When a free-standing 0.42 nm thick (111) film of cubic OsSi (osmium monosilicide) in No. 221 (5 atomic layers, Si-terminated on both sides, T = 300 K, transport along [10-1]) is calculated with PBEsol on rescaled r²SCAN geometries (remark: not checked against measurements), the G_ball/W is 4.74 G₀/nm, the specific ballistic conductance Gb/A is 0.865 ×10¹⁵ S/m², the ballistic conductance per area normalized to the bulk value is 1.84 and the conductivity normalised by its bulk value at the same constant τ is 1.01.
We ran PBEsol on rescaled r²SCAN geometries on a free-standing 1.76 nm thick (100) film of TaN in Fm-3m (8 atomic layers, 300 K, current along [011]) (remark: not checked against measurements) and found that its G_ball/W is 27.7 G₀/nm, its specific ballistic conductance Gb/A is 1.23 ×10¹⁵ S/m², its ballistic conductance per area normalized to the bulk value is 0.736 and its conductivity normalised by its bulk value at the same constant τ is 0.576.
When a free-standing 3.14 nm thick (001) film of orthorhombic IrSi (iridium monosilicide) in No. 62 (40 atomic planes, Si termination top and bottom, bulk-truncated d12(Si–Ir) = 0.89 Å, 300 K, I ∥ [100]) is calculated with PBEsol + non-self-consistent spin-orbit coupling on rescaled r²SCAN geometries (remark: not checked against measurements), the G_ball/W is 6.22 G₀/nm, the specific ballistic conductance Gb/A is 0.154 ×10¹⁵ S/m², the ballistic conductance per area normalized to the bulk value is 0.798 and the conductivity normalised by its bulk value at the same constant τ is 0.503.
We ran DFT-r2SCAN on a free-standing 2.9 nm thick (10-11) film of hexagonal Ti (titanium) in No. 194 (26 atomic layers, both surfaces Ti-terminated and cleaved 0.37 Å above the next layer, T = 300 K, transport along [1-210]) (remark: not checked against measurements; magnetic here, unlike the bulk, perhaps spuriously; functionals differ widely on its moments) and found that its conductance per unit width in the ballistic limit (Fermi energy shifted by -0.2 eV) is 21.3 G₀/nm, its conductance per unit width in the ballistic limit (Fermi energy shifted by -0.1 eV) is 20.1 G₀/nm, its conductance per unit width in the ballistic limit (Fermi energy shifted by +0.1 eV) is 22.0 G₀/nm and its conductance per unit width in the ballistic limit (Fermi energy shifted by +0.2 eV) is 25.9 G₀/nm.
When a free-standing 0.2 nm thick (100) film of cubic Nb3Al (triniobium aluminide) in No. 223 (thickness 1 atomic layer, Al/Nb-terminated on both sides, T = 300 K, transport along the less conducting of the in-plane <100> axes) is calculated with PBEsol on rescaled r²SCAN geometries (remark: not checked against measurements; functionals differ widely on its moments), the G_ball/W is 1.66 G₀/nm, the specific ballistic conductance Gb/A is 0.662 ×10¹⁵ S/m², the ballistic conductance per area normalized to the bulk value is 0.685, the conductivity normalised by its bulk value at the same constant τ is 0.938 and the majority-spin fraction of the ballistic conductance is 29 %.
When a free-standing 0.64 nm thick (111) film of cubic TaC (tantalum monocarbide) in No. 225 (5 atomic layers, Ta-terminated on both sides, T = 300 K, transport along [1-21]) is calculated with RPBE on rescaled r²SCAN geometries (remark: not checked against measurements), the conductance per unit width in the ballistic limit (Fermi energy shifted by -0.2 eV) is 8.99 G₀/nm, the conductance per unit width in the ballistic limit (Fermi energy shifted by -0.1 eV) is 9.08 G₀/nm, the conductance per unit width in the ballistic limit (Fermi energy shifted by +0.1 eV) is 6.26 G₀/nm and the conductance per unit width in the ballistic limit (Fermi energy shifted by +0.2 eV) is 5.94 G₀/nm.
We ran PBEsol + non-self-consistent spin-orbit coupling on rescaled r²SCAN geometries on a free-standing 0.42 nm thick (10-11) film of hexagonal Re (rhenium) in No. 194 (4 atomic layers, both surfaces Re-terminated and cleaved 0.35 Å above the next layer, T = 300 K, transport along [11-2-3]) (remark: not checked against measurements; very sensitive to the Fermi level) and found that its G_ball/W is 3.06 G₀/nm, its specific ballistic conductance Gb/A is 0.565 ×10¹⁵ S/m², its ballistic conductance per area normalized to the bulk value is 0.572 and its conductivity normalised by its bulk value at the same constant τ is 0.193.
When a free-standing 1.19 nm thick (101) film of tetragonal MoSi2 (molybdenum disilicide) in No. 139 (12 atomic planes, both sides ending in Si 0.99 Å above the adjacent Mo plane as cut, ordered Cl overlayer adsorbed on the upper side at 7.4 atoms nm⁻², current in the [010] direction at 300 K) is calculated with RPBE on rescaled r²SCAN geometries (remark: not checked against measurements; the adsorbed atoms are so close that they probably repel and overlap), the G_ball/W is 4.29 G₀/nm, the specific ballistic conductance Gb/A is 0.278 ×10¹⁵ S/m², the ballistic conductance per area normalized to the bulk value is 2.49, the conductivity normalised by its bulk value at the same constant τ is 1.78 and the ballistic conductance normalized to the clean-film value in the same crystallographic direction is 0.573.